Computed values

At the DFT-r2SCAN level, AgMgPd₂ (space group I4/mmm) shows a ρ_calc of 9.06 g/cm3, an energy relative to competing phases of 2 meV atom⁻¹, a cohesive energy of 3.64 eV/atom and a DOS at the Fermi level of 0.28 per eV per atom.

According to DFT-r2SCAN, Ag₅BaIn (space group I-4m2) has a ρ_calc of 8.56 g/cm3, an energy relative to competing phases of 27 meV atom⁻¹, a cohesive energy of 2.87 eV/atom and a DOS at the Fermi level of 0.31 per eV per atom.

At the r2SCAN+rVV10 level, BiNa₂Sn (space group Pbcm) shows a ρ_calc of 5.31 g/cm3, an energy relative to competing phases of 3 meV atom⁻¹, a cohesive energy of 2.41 eV/atom and a DOS at the Fermi level of 0.22 per eV per atom.

At the DFT-r2SCAN level, Fe₄GaMn (space group P3m1) shows a ρ_calc of 7.92 g/cm3, a cohesive energy of 4.17 eV/atom and a DOS at the Fermi level of 0.644 per eV per atom.

At the r2SCAN+rVV10 level, TiV (space group P2₁/m) shows a ρ_calc of 5.22 g/cm3, an energy relative to competing phases of 50 meV atom⁻¹, a cohesive energy of 4.88 eV/atom and a DOS at the Fermi level of 1.08 per eV per atom.

At the DFT-r2SCAN level, TaZn2 (space group P63/mmc) shows a ρ_calc of 11.86 g/cm3, an energy relative to competing phases of -33 meV atom⁻¹, a cohesive energy of 3.79 eV/atom and a DOS at the Fermi level of 0.32 per eV per atom.

According to optB86b-vdW, GaAl16As15S48 (space group Cm) has a ρ_calc of 3.03 g/cm3 and an energy relative to competing phases of 54 meV atom⁻¹.

According to revTPSS, Co₃OsTm₂ (space group P6₃/mmc) has a ρ_calc of 13.17 g/cm3 and a DOS at the Fermi level of 0.96 per eV per atom.

At the DFT-r2SCAN level, rutile HfO2 (space group P42/mnm) (no spin) shows a ρ_calc of 9.27 g/cm3 and a cohesive energy of 7.78 eV/atom. As measured, HfO2 (phase not stated) has a cohesive energy of 7.98 eV per atom (atomization enthalpy at 298 K, from measured heats, thermochemical cycle). As measured, HfO2 (tetragonal, P42/nmc) has a density of 10.01 g/cm³ (high-temperature phase).

At the DFT-r2SCAN level, fergusonite NbO₄Pr shows a ρ_calc of 6.03 g/cm3 and an energy relative to competing phases of -96 meV atom⁻¹.

At the r2SCAN+rVV10 level, ordered CdGeAs₀.₅P₁.₅ (space group C2) shows a ρ_calc of 4.89 g/cm3, an energy relative to competing phases of 3 meV atom⁻¹ and a cohesive energy of 3.21 eV/atom.

According to DFT-r2SCAN, Ca2SiB2O7 (space group P-421m) has a ρ_calc of 3.31 g/cm3, an energy relative to competing phases of -1 meV atom⁻¹ and a cohesive energy of 6.50 eV/atom.

At the DFT-r2SCAN level, Ni9Pt2Sb (space group P4/mmm) shows a ρ_calc of 11.89 g/cm3, an energy relative to competing phases of 36 meV atom⁻¹, a cohesive energy of 4.72 eV/atom and a DOS at the Fermi level of 1.12 per eV per atom.

According to DFT-r2SCAN, Fe8Co2Ga (space group C2/m) has a ρ_calc of 8.15 g/cm3, an energy relative to competing phases of 45 meV atom⁻¹, a cohesive energy of 4.60 eV/atom and a DOS at the Fermi level of 0.45 per eV per atom.

According to r2SCAN+rVV10, ordered Cd₀.₂Zn₀.₈Te (space group I-4) has a ρ_calc of 5.72 g/cm3, an energy relative to competing phases of 3 meV atom⁻¹ and a cohesive energy of 2.57 eV/atom.

According to DFT-r2SCAN, AuIn₃Pd₅ (space group P6₃/mcm) has a ρ_calc of 11.66 g/cm3, an energy relative to competing phases of 32 meV atom⁻¹, a cohesive energy of 3.96 eV/atom and a DOS at the Fermi level of 0.33 per eV per atom.

At the DFT-r2SCAN level, C₂TaTi (space group R-3m) shows a ρ_calc of 9.86 g/cm3, an energy relative to competing phases of 10 meV atom⁻¹, a cohesive energy of 7.84 eV/atom and a DOS at the Fermi level of 0.28 per eV per atom.

At the DFT-r2SCAN level, CoO₃₂S₈Te₇ (space group P1) shows a ρ_calc of 3.97 g/cm3, an energy relative to competing phases of 144 meV atom⁻¹ and a cohesive energy of 3.85 eV/atom.

At the DFT-r2SCAN level, O₆VW₂ (space group P4₂/mnm) shows a ρ_calc of 8.81 g/cm3, an energy relative to competing phases of 20 meV atom⁻¹, a cohesive energy of 6.49 eV/atom and a DOS at the Fermi level of 0.08 per eV per atom.

According to r2SCAN+rVV10, AuCsS₃Sn (space group C2/m) has a ρ_calc of 4.99 g/cm3, an energy relative to competing phases of 23 meV atom⁻¹ and a cohesive energy of 3.62 eV/atom.

At the DFT-r2SCAN level, CsMo₂S₃Tc (space group P2₁/m) shows a ρ_calc of 5.13 g/cm3, an energy relative to competing phases of 18 meV atom⁻¹, a cohesive energy of 4.76 eV/atom and a DOS at the Fermi level of 0.31 per eV per atom.

At the r2SCAN+rVV10 level, CdAsP (space group Pna21) shows a ρ_calc of 4.85 g/cm3, an energy relative to competing phases of 34 meV atom⁻¹ and a cohesive energy of 2.77 eV/atom.

At the DFT-PBEsol level, Hf₄N₃ (space group R3m) shows a ρ_calc of 13.80 g/cm3, an energy relative to competing phases of 43 meV atom⁻¹ and a DOS at the Fermi level of 0.57 per eV per atom.

At the DFT-r2SCAN level, La₂MgRu₂ (space group P4/mbm) shows a ρ_calc of 7.18 g/cm3, an energy relative to competing phases of 145 meV atom⁻¹, a cohesive energy of 4.53 eV/atom and a DOS at the Fermi level of 0.72 per eV per atom.

At the DFT-r2SCAN level, B₁₃C₂ (space group R-3m) shows a ρ_calc of 2.46 g/cm3, an energy relative to competing phases of -7 meV atom⁻¹, a cohesive energy of 6.47 eV/atom and a DOS at the Fermi level of 0.22 per eV per atom. In experiments on B6.5C (alloy, R-3m), the density is 2.44 g/cm³ (X-ray).

According to DFT-r2SCAN, C₁₆Nb₈Ta₇Te (space group P-1) (no spin) has a ρ_calc of 10.65 g/cm3, a cohesive energy of 7.67 eV/atom and a DOS at the Fermi level of 0.297 per eV per atom.

At the DFT-r2SCAN level, La3Ni2Cu9 (space group Immm) shows a ρ_calc of 7.98 g/cm3, an energy relative to competing phases of 47 meV atom⁻¹, a cohesive energy of 4.14 eV/atom and a DOS at the Fermi level of 0.39 per eV per atom.

According to optB88-vdW, AlGeTe (space group R-3m) has a ρ_calc of 4.35 g/cm3 and an energy relative to competing phases of -31 meV atom⁻¹.

According to DFT-r2SCAN, GaGeMg₂Rh₄ (space group P4/mmm) has a ρ_calc of 9.04 g/cm3, an energy relative to competing phases of -15 meV atom⁻¹, a cohesive energy of 4.70 eV/atom and a DOS at the Fermi level of 0.19 per eV per atom.

According to DFT-r2SCAN, BaRh₅Sb₃ (space group Cmcm) has a ρ_calc of 9.16 g/cm3, an energy relative to competing phases of -17 meV atom⁻¹, a cohesive energy of 4.70 eV/atom and a DOS at the Fermi level of 0.49 per eV per atom.

According to r2SCAN+rVV10, NiAs-type BiRh has a ρ_calc of 12.49 g/cm3, an energy relative to competing phases of -27 meV atom⁻¹, a cohesive energy of 4.39 eV/atom and a DOS at the Fermi level of 0.57 per eV per atom. In experiments on BiRh (P63/mmc), the density is 12.5 g/cm³ (powder, 293 K, annealed at 250 C, immersion in CCl4).

According to r2SCAN+rVV10, SrIn2O4 (space group Pnma) has a ρ_calc of 6.88 g/cm3, an energy relative to competing phases of -80 meV atom⁻¹ and a cohesive energy of 4.98 eV/atom.